1. C18H10F12I2N2 [P-1]: r²SCAN+rVV10 average Bader charge of C 0.52 e, average Bader charge of H 0.07 e, average Bader charge of N -1.31 e, average Bader charge of I 0.24 e, average Bader charge of F -0.67 e
2. Tl3SmBi2S6 [C2/m]: r²SCAN+rVV10 (remark: 4f levels left out) convex hull distance ΔE_hull 0.0 meV atom⁻¹, D_calc 7.09 g/cc, ΔEf with SOC -0.826 eV/atom
3. Sc3Pd3Zn2 [P6_3/mcm]: r²SCAN optical dielectric constant (real part, 633 nm) -8.3, imaginary part of the relative permittivity at 633 nm 12
4. CsNiUSe3 [Cmcm]: r²SCAN+rVV10 orbital-resolved DOS at EF for Ni 3d (eV⁻¹ per Ni atom) 0.59, orbital-resolved DOS at EF for U 6d (eV⁻¹ per U atom) 0.10, orbital-resolved DOS at EF for U 5f (eV⁻¹ per U atom) 0.98, orbital-resolved DOS at EF for Se 4p (eV⁻¹ per Se atom) 0.074
5. BiNi2Te2 [R-3m]: r²SCAN+rVV10 orbital-resolved DOS at EF for Bi 6s (eV⁻¹ per Bi atom) 0.028, orbital-resolved DOS at EF for Bi 6p (eV⁻¹ per Bi atom) 0.40, orbital-resolved DOS at EF for Ni 3d (eV⁻¹ per Ni atom) 0.71, orbital-resolved DOS at EF for Te 5s (eV⁻¹ per Te atom) 0.024, orbital-resolved DOS at EF for Te 5p (eV⁻¹ per Te atom) 0.69
6. Cd3BeTe4 [I-42m]: r²SCAN+rVV10 ∂Eg/∂p 80.5 meV/GPa, calculated slope of Eg versus the natural logarithm of volume -3.75 eV, calculated hydrostatic deformation potential of the lowest direct gap (dE/d ln V) -3.75 eV, modulus of hydrostatic compression 46.6 GPa
7. CeTe4Br6 [C2/m]: r²SCAN+rVV10 shifted to the HSE06 gap calculated absorption onset relative to the band gap 0.06 eV, lowest photon energy with direct absorption coefficient α_dir ≥ 10 μm⁻¹ 1.44 eV, linear absorption coefficient (direct transitions, 589 nm) 21 per μm, ideal solar conversion efficiency of a 0.5 micron thick PV cell without phonon-assisted absorption 31.0 %
8. Y8AsP3Se4 [R-3m]: r²SCAN spectral width of the hyperbolic regime 0.00 eV, mean imaginary part of the interband dielectric function from 800 to 2500 nm 3.8